Relaxed structures from a DFT study of O on Si's site at the perfect 60° dislocation in Si (Fd-3m)

They can include metastable forms and reference structures, such as a clean host or a free molecule. Learned potentials proposed many of the starting structures, and made any amorphous part.

The defect in the dipole's cell (OSi575), relaxed in r2SCAN:
576
Lattice="18.2425 -18.9558 -1.0481 21.6862 18.9558 0.6063 0 0 15.3992" pbc="T T T"
Si 23.896 -0.376 -0.241
Si 22.124 -3.541 -0.052
Si 17.629 -2.76 -0.068
Si 19.817 -16.199 0.019
Si 22.104 -15.398 0.027
Si 20.059 -6.712 0.045
Si 22.273 -5.906 0.039
Si 15.48 -3.597 0.005
Si 24.335 -2.709 -0.039
Si 15.479 -15.428 0.082
Si 15.635 -13.079 0.145
Si 22.275 -13.027 0.074
Si 24.549 -12.258 0.109
Si 17.842 -12.246 0.094
Si 17.893 -9.887 0.109
Si 24.602 -9.858 0.103
Si 20.106 -9.076 0.081
Si 13.502 -6.834 0.148
Si 26.862 -6.61 0.104
Si 15.643 -5.95 0.088
Si 11.297 -3.183 0.144
Si 29.132 -3.241 0.109
Si 13.54 -9.151 0.181
Si 26.857 -9.048 0.156
Si 29.113 -5.715 0.166
Si 11.343 -9.883 0.349
Si 10.89 -0.934 0.331
Si 31.582 -2.628 0.402
Si 9.129 -6.151 0.483
Si 38.788 -0.425 0.531
Si 6.915 -6.796 0.602
Si 9.143 -3.864 0.589
Si 32.35 -0.347 0.613
Si 34.583 0.394 0.576
Si 4.99 -2.75 0.76
Si 34.948 2.736 0.757
Si 33.025 6.769 0.897
Si 5.43 -0.413 0.975
Si 7.706 0.309 1.042
Si 1.14 0.412 0.984
Si 29.37 0.76 1.011
Si 30.792 3.886 0.955
Si 30.806 6.16 1.028
Si 8.395 2.62 1.134
Si 28.602 9.851 1.136
Si 28.708 2.988 1.216
Si 10.837 3.293 1.337
Si 10.838 5.749 1.291
Si 26.469 6.753 1.281
Si 13.087 9.067 1.309
Si 26.415 9.086 1.279
Si 24.305 13.061 1.348
Si 17.674 5.913 1.422
Si 24.3 5.941 1.375
Si 13.091 6.639 1.352
Si 19.886 6.71 1.417
Si 19.837 9.073 1.396
Si 15.344 9.864 1.373
Si 22.048 9.877 1.369
Si 22.097 12.236 1.397
Si 15.393 12.258 1.382
Si 17.666 13.021 1.42
Si 24.458 15.414 1.424
Si 15.619 2.726 1.484
Si 22.309 2.751 1.513
Si 17.827 3.548 1.497
Si 24.451 3.597 1.455
Si 17.833 15.389 1.479
Si 20.117 16.188 1.487
Si 27.342 -0.268 1.62
Si 13.974 -0.458 1.67
Si 20.569 -0.405 1.694
Si 16.113 0.389 1.651
Si 22.756 0.415 1.678
Si 18.766 -3.561 1.87
Si 25.563 -3.48 1.918
Si 14.377 -2.809 1.924
Si 20.953 -2.752 1.852
Si 16.517 -16.236 1.988
Si 18.754 -15.398 1.958
Si 18.928 -13.037 2.009
Si 21.168 -12.232 2
Si 21.224 -9.863 2.005
Si 16.801 -9.093 2.04
Si 23.462 -9.069 2.018
Si 16.745 -6.74 2.012
Si 23.431 -6.687 1.975
Si 18.93 -5.922 1.963
Si 25.667 -5.866 2.008
Si 12.365 -3.909 2.048
Si 27.809 -2.597 1.968
Si 14.583 -12.257 2.081
Si 14.617 -9.921 2.102
Si 27.975 -9.907 2.102
Si 30.234 -6.6 2.125
Si 12.436 -6.192 2.126
Si 10.237 -9.167 2.312
Si 32.529 -5.888 2.263
Si 32.661 -3.508 2.322
Si 10.231 -6.867 2.37
Si 35.002 -2.767 2.375
Si 31.286 0.687 2.423
Si 8.123 -2.956 2.549
Si 35.537 -0.441 2.503
Si 37.791 0.378 2.493
Si 5.867 -5.972 2.551
Si 5.937 -3.643 2.651
Si 33.976 3.623 2.704
Si 10.842 -0.9 2.777
Si 31.777 2.949 2.799
Si 34.066 5.95 2.792
Si 2.183 -0.399 2.911
Si 4.472 0.405 2.944
Si 8.563 -0.673 2.962
Si 4.948 2.744 3
Si 29.716 6.837 2.993
Si 29.695 9.136 3.046
Si 7.295 3.469 3.061
Si 7.418 5.863 3.091
Si 27.58 5.971 3.185
Si 9.706 6.609 3.191
Si 11.963 9.917 3.212
Si 25.322 9.907 3.198
Si 25.351 12.24 3.25
Si 12.143 2.625 3.316
Si 27.692 3.623 3.256
Si 14.281 5.88 3.297
Si 21.008 5.918 3.344
Si 16.517 6.693 3.335
Si 23.192 6.731 3.298
Si 16.481 9.073 3.307
Si 23.139 9.083 3.285
Si 18.72 9.861 3.321
Si 18.774 12.229 3.342
Si 21.014 13.03 3.333
Si 18.99 2.75 3.441
Si 25.572 2.785 3.372
Si 14.39 3.496 3.372
Si 21.172 3.559 3.418
Si 21.189 15.39 3.401
Si 23.432 16.218 3.377
Si 12.687 0.306 3.497
Si 17.231 -0.421 3.612
Si 23.987 -0.384 3.614
Si 19.399 0.404 3.59
Si 26.18 0.487 3.575
Si 15.493 -3.6 3.848
Si 22.121 -3.546 3.798
Si 17.64 -2.764 3.786
Si 24.339 -2.733 3.811
Si 19.817 -16.198 3.874
Si 15.472 -15.431 3.927
Si 22.1 -15.394 3.879
Si 22.269 -13.026 3.924
Si 17.843 -12.25 3.945
Si 20.105 -9.08 3.93
Si 20.057 -6.714 3.892
Si 15.645 -5.955 3.942
Si 22.271 -5.914 3.887
Si 11.221 -3.001 3.858
Si 15.634 -13.076 3.987
Si 24.543 -12.261 3.958
Si 17.893 -9.888 3.959
Si 24.594 -9.867 3.952
Si 26.85 -9.066 4.009
Si 26.845 -6.64 3.959
Si 29.097 -5.753 4.024
Si 29.094 -3.304 3.967
Si 13.547 -9.182 4.06
Si 13.517 -6.872 4.053
Si 11.341 -9.905 4.205
Si 31.522 -2.649 4.224
Si 9.137 -6.101 4.323
Si 32.119 -0.326 4.343
Si 6.922 -6.758 4.45
Si 9.136 -3.802 4.414
Si 38.812 -0.434 4.406
Si 34.438 0.404 4.39
Si 5.013 -2.754 4.627
Si 34.933 2.735 4.596
Si 1.136 0.415 4.84
Si 30.813 3.784 4.795
Si 33.02 6.743 4.751
Si 5.525 -0.425 4.868
Si 30.807 6.082 4.874
Si 7.872 0.287 4.98
Si 8.426 2.626 4.995
Si 28.6 9.891 4.989
Si 10.843 5.754 5.145
Si 26.444 6.816 5.073
Si 26.404 9.135 5.098
Si 10.852 3.301 5.196
Si 24.302 5.937 5.209
Si 13.094 6.642 5.203
Si 13.087 9.069 5.16
Si 19.835 9.075 5.246
Si 15.346 9.857 5.229
Si 22.047 9.882 5.216
Si 15.398 12.246 5.241
Si 22.097 12.241 5.249
Si 24.312 13.054 5.201
Si 15.604 2.727 5.328
Si 22.305 2.751 5.346
Si 28.723 2.954 5.264
Si 17.817 3.543 5.343
Si 24.454 3.582 5.282
Si 17.669 5.911 5.272
Si 19.882 6.71 5.264
Si 17.67 13.012 5.275
Si 17.842 15.376 5.339
Si 24.471 15.412 5.285
Si 20.121 16.182 5.342
Si 13.843 -0.503 5.489
Si 20.57 -0.41 5.518
Si 16.009 0.378 5.479
Si 22.743 0.411 5.485
Si 27.267 -0.318 5.617
Si 18.766 -3.568 5.724
Si 20.949 -2.758 5.701
Si 16.505 -16.236 5.838
Si 18.747 -15.404 5.812
Si 23.419 -6.701 5.829
Si 18.934 -5.927 5.814
Si 12.294 -3.74 5.811
Si 25.546 -3.503 5.776
Si 14.38 -2.812 5.761
Si 27.793 -2.635 5.837
Si 18.923 -13.043 5.863
Si 14.595 -12.277 5.937
Si 21.163 -12.24 5.854
Si 21.217 -9.871 5.858
Si 16.803 -9.095 5.892
Si 23.456 -9.081 5.87
Si 16.75 -6.74 5.863
Si 12.389 -6.066 5.942
Si 25.654 -5.885 5.864
Si 14.631 -9.951 5.963
Si 27.973 -9.911 5.956
Si 30.23 -6.609 5.982
Si 32.521 -5.877 6.106
Si 10.241 -9.148 6.152
Si 10.223 -6.845 6.21
Si 32.643 -3.49 6.156
Si 34.987 -2.761 6.215
Si 35.465 -0.426 6.316
Si 37.748 0.382 6.327
Si 31.377 0.648 6.323
Si 5.884 -5.963 6.412
Si 8.186 -2.955 6.424
Si 29.095 0.878 6.397
Si 5.982 -3.632 6.518
Si 33.998 3.623 6.562
Si 34.074 5.949 6.646
Si 31.812 2.938 6.669
Si 2.155 -0.398 6.756
Si 4.429 0.414 6.762
Si 4.943 2.747 6.846
Si 29.709 6.843 6.819
Si 8.767 -0.729 6.919
Si 7.293 3.481 6.904
Si 7.415 5.869 6.938
Si 29.703 9.143 6.88
Si 27.501 6.166 7.02
Si 9.705 6.61 7.042
Si 27.566 3.884 7.053
Si 23.193 6.735 7.133
Si 23.141 9.086 7.128
Si 11.962 9.912 7.067
Si 25.33 9.899 7.055
Si 25.365 12.237 7.103
Si 12.148 2.595 7.175
Si 25.551 2.794 7.21
Si 14.388 3.486 7.226
Si 14.279 5.874 7.151
Si 21.009 5.917 7.188
Si 16.515 6.689 7.189
Si 16.479 9.069 7.163
Si 18.718 9.858 7.175
Si 18.77 12.227 7.2
Si 21.01 13.027 7.188
Si 23.418 16.217 7.225
Si 18.984 2.748 7.282
Si 21.166 3.556 7.255
Si 21.179 15.387 7.258
Si 17.218 -0.42 7.422
Si 12.752 0.279 7.42
Si 19.393 0.401 7.411
Si 25.955 0.443 7.429
Si 23.817 -0.4 7.466
Si 17.628 -2.762 7.629
Si 19.809 -16.205 7.73
Si 22.098 -15.404 7.733
Si 20.049 -6.722 7.747
Si 22.261 -5.923 7.741
Si 15.479 -3.599 7.704
Si 22.106 -3.558 7.65
Si 24.313 -2.735 7.66
Si 15.471 -15.439 7.789
Si 15.629 -13.087 7.85
Si 22.269 -13.034 7.777
Si 17.836 -12.254 7.799
Si 24.544 -12.268 7.812
Si 17.888 -9.893 7.812
Si 24.593 -9.872 7.806
Si 20.099 -9.086 7.783
Si 13.501 -6.836 7.848
Si 26.842 -6.642 7.814
Si 15.643 -5.952 7.788
Si 29.091 -3.3 7.829
Si 11.3 -3.182 7.844
Si 13.54 -9.155 7.881
Si 26.849 -9.069 7.862
Si 29.094 -5.752 7.881
Si 11.341 -9.886 8.049
Si 10.893 -0.933 8.03
Si 31.529 -2.643 8.076
Si 9.13 -6.148 8.186
Si 6.916 -6.793 8.307
Si 9.145 -3.861 8.29
Si 38.753 -0.421 8.268
Si 32.192 -0.34 8.257
Si 34.47 0.39 8.275
Si 4.992 -2.75 8.461
Si 34.937 2.723 8.455
Si 30.788 3.837 8.62
Si 33.022 6.765 8.592
Si 5.435 -0.414 8.677
Si 7.71 0.309 8.742
Si 1.119 0.409 8.704
Si 30.807 6.122 8.709
Si 29.017 0.929 8.847
Si 8.397 2.621 8.835
Si 28.599 9.854 8.844
Si 28.615 3.179 8.965
Si 10.839 3.293 9.038
Si 10.839 5.749 8.992
Si 26.42 6.828 8.985
Si 13.086 9.069 9.013
Si 26.393 9.14 8.983
Si 24.309 13.052 9.046
Si 24.418 3.601 9.106
Si 17.676 5.911 9.121
Si 24.278 5.949 9.059
Si 13.092 6.64 9.054
Si 19.888 6.708 9.113
Si 19.838 9.071 9.095
Si 15.343 9.868 9.08
Si 22.05 9.874 9.066
Si 22.099 12.233 9.096
Si 15.387 12.266 9.094
Si 17.663 13.026 9.128
Si 24.461 15.407 9.123
Si 15.619 2.725 9.181
Si 22.279 2.754 9.194
Si 17.827 3.545 9.194
Si 17.821 15.396 9.195
Si 20.108 16.189 9.197
Si 16.118 0.388 9.347
Si 13.978 -0.459 9.367
Si 20.511 -0.416 9.386
Si 27.147 -0.29 9.385
Si 22.674 0.411 9.363
Si 18.756 -3.57 9.572
Si 25.54 -3.487 9.623
Si 14.377 -2.811 9.624
Si 20.939 -2.759 9.553
Si 16.492 -16.242 9.702
Si 18.737 -15.404 9.665
Si 18.92 -13.043 9.714
Si 21.161 -12.238 9.703
Si 21.218 -9.869 9.708
Si 16.791 -9.104 9.743
Si 23.456 -9.076 9.72
Si 16.737 -6.75 9.714
Si 23.421 -6.695 9.679
Si 18.922 -5.931 9.666
Si 25.653 -5.872 9.713
Si 12.365 -3.912 9.748
Si 27.778 -2.594 9.679
Si 14.563 -12.273 9.782
Si 14.605 -9.935 9.804
Si 27.973 -9.91 9.809
Si 30.227 -6.603 9.838
Si 12.435 -6.195 9.826
Si 10.234 -9.173 10.012
Si 32.513 -5.861 9.969
Si 32.62 -3.467 10.028
Si 10.231 -6.871 10.072
Si 34.963 -2.751 10.082
Si 31.088 0.68 10.077
Si 35.382 -0.41 10.247
Si 37.694 0.383 10.216
Si 5.867 -5.97 10.254
Si 8.126 -2.954 10.25
Si 5.94 -3.642 10.353
Si 33.939 3.596 10.394
Si 10.848 -0.9 10.476
Si 31.738 2.898 10.48
Si 34.042 5.926 10.489
Si 2.189 -0.404 10.612
Si 4.477 0.404 10.644
Si 8.57 -0.671 10.662
Si 4.95 2.743 10.702
Si 29.711 6.807 10.683
Si 29.7 9.113 10.743
Si 7.297 3.468 10.763
Si 7.418 5.862 10.794
Si 27.58 3.776 10.948
Si 27.522 6.085 10.895
Si 9.707 6.607 10.895
Si 11.962 9.915 10.919
Si 25.314 9.919 10.919
Si 12.148 2.625 11.017
Si 25.502 2.826 11.035
Si 14.285 5.879 10.998
Si 21.003 5.917 11.045
Si 16.52 6.691 11.036
Si 23.187 6.729 10.996
Si 16.483 9.072 11.009
Si 23.136 9.082 10.985
Si 18.723 9.858 11.022
Si 18.776 12.226 11.042
Si 25.349 12.248 10.96
Si 21.017 13.026 11.034
Si 18.985 2.746 11.141
Si 14.394 3.495 11.073
Si 21.166 3.559 11.116
Si 21.19 15.386 11.101
Si 23.436 16.212 11.078
Si 12.693 0.305 11.197
Si 25.963 0.509 11.243
Si 17.221 -0.426 11.318
Si 23.839 -0.39 11.309
Si 19.385 0.4 11.301
Si 15.486 -3.611 11.55
Si 22.11 -3.549 11.502
Si 17.632 -2.771 11.488
Si 24.32 -2.714 11.511
Si 19.817 -16.199 11.571
Si 15.429 -15.44 11.633
Si 22.1 -15.392 11.578
Si 22.271 -13.024 11.624
Si 17.829 -12.256 11.647
Si 20.1 -9.083 11.631
Si 20.053 -6.718 11.596
Si 15.633 -5.97 11.643
Si 22.266 -5.913 11.591
Si 11.223 -3.001 11.558
Si 15.614 -13.086 11.69
Si 24.544 -12.258 11.659
Si 17.886 -9.895 11.661
Si 24.595 -9.862 11.654
Si 26.848 -9.059 11.713
Si 26.843 -6.628 11.663
Si 29.085 -5.741 11.731
Si 29.078 -3.286 11.673
Si 13.522 -9.211 11.761
Si 13.503 -6.894 11.753
Si 11.313 -9.952 11.903
Si 31.465 -2.612 11.941
Si 9.138 -6.101 12.023
Si 6.925 -6.763 12.147
Si 9.138 -3.802 12.114
Si 38.799 -0.432 12.086
Si 31.756 -0.24 12.195
Si 34.228 0.428 12.162
Si 5.016 -2.752 12.326
Si 34.873 2.727 12.309
Si 32.969 6.682 12.449
Si 1.129 0.415 12.527
Si 30.731 3.643 12.488
Si 5.534 -0.426 12.565
Si 30.752 5.976 12.567
Si 7.879 0.288 12.679
Si 8.431 2.626 12.695
Si 28.602 9.884 12.685
Si 28.59 2.826 12.813
Si 10.846 5.753 12.846
Si 26.431 6.836 12.821
Si 26.4 9.15 12.825
O 28.491 1.153 12.932
Si 10.855 3.3 12.896
Si 24.292 5.947 12.917
Si 13.097 6.641 12.903
Si 13.089 9.067 12.861
Si 19.837 9.071 12.948
Si 15.345 9.864 12.926
Si 22.05 9.876 12.921
Si 22.1 12.236 12.949
Si 15.395 12.257 12.936
Si 24.312 13.054 12.911
Si 15.608 2.725 13.031
Si 17.823 3.54 13.049
Si 24.437 3.596 12.987
Si 17.672 5.908 12.974
Si 19.885 6.706 12.97
Si 17.669 13.016 12.97
Si 17.833 15.382 13.029
Si 24.475 15.41 12.987
Si 20.116 16.182 13.035
Si 22.293 2.759 13.053
Si 13.843 -0.505 13.193
Si 20.551 -0.41 13.242
Si 27.281 0.011 13.171
Si 16.009 0.376 13.187
Si 22.714 0.419 13.218
Si 18.762 -3.571 13.426
Si 20.944 -2.756 13.405
Si 16.501 -16.232 13.529
Si 18.747 -15.398 13.505
Si 23.453 -6.649 13.528
Si 18.929 -5.931 13.515
Si 12.292 -3.745 13.511
Si 25.608 -3.368 13.469
Si 14.378 -2.815 13.462
Si 27.879 -2.389 13.512
Si 18.928 -13.034 13.559
Si 14.565 -12.297 13.637
Si 21.171 -12.225 13.551
Si 21.232 -9.85 13.557
Si 16.791 -9.105 13.591
Si 23.476 -9.045 13.569
Si 16.744 -6.748 13.564
Si 12.385 -6.072 13.641
Si 25.697 -5.793 13.56
Si 14.616 -9.967 13.662
Si 27.976 -9.906 13.654
Si 30.234 -6.601 13.677
Si 10.236 -9.162 13.848
Si 32.522 -5.863 13.801
Si 32.64 -3.47 13.849
Si 10.22 -6.856 13.907
Si 34.988 -2.754 13.907
Si 35.455 -0.416 13.978
Si 37.746 0.386 14.002
Si 5.884 -5.964 14.109
Si 8.186 -2.955 14.123
Si 5.982 -3.633 14.216
Si 33.925 3.58 14.277
Si 34.038 5.913 14.35
Si 2.165 -0.397 14.439
Si 31.033 0.655 14.42
Si 31.71 2.907 14.429
Si 4.435 0.416 14.453
Si 4.948 2.749 14.541
Si 29.714 6.821 14.511
Si 8.766 -0.729 14.62
Si 7.296 3.483 14.602
Si 7.418 5.872 14.637
Si 29.7 9.125 14.571
Si 27.616 3.751 14.734
Si 27.54 6.062 14.704
Si 9.707 6.613 14.741
Si 23.143 9.083 14.837
Si 11.965 9.917 14.764
Si 25.332 9.898 14.779
Si 25.366 12.237 14.816
Si 12.148 2.593 14.876
Si 25.536 2.822 14.93
Si 14.389 3.485 14.927
Si 14.28 5.871 14.85
Si 21.013 5.916 14.898
Si 16.515 6.688 14.887
Si 23.198 6.731 14.851
Si 16.48 9.068 14.857
Si 18.718 9.857 14.872
Si 18.772 12.225 14.892
Si 21.011 13.025 14.884
Si 21.181 15.385 14.948
Si 23.419 16.219 14.92
Si 18.993 2.749 14.993
Si 21.177 3.557 14.974
Si 17.221 -0.418 15.135
Si 12.749 0.277 15.121
Si 19.398 0.402 15.135
Si 26.044 0.507 15.127
